DFT-r2SCAN run on Ir₅Sc₆ in Immm, No. 71 finished: Debye temperature derived from elastic moduli = 321.3 K
DFT-r2SCAN run on Ge₂C₃ in Cm, No. 8 finished: formation energy = 0.61 eV per atom
DFT-r2SCAN run on Ru₂BaAs₂, (101)-oriented slab, film thickness ~8 Å, plane indexed on the ordered lattice finished: work function φ = 4.19 eV
DFT-HSE06 run on AlBi₂ScO₆ in P2₁/c, No. 14, (010) facet, film thickness 8.4 Å finished: theoretical energy band gap = 3.17 eV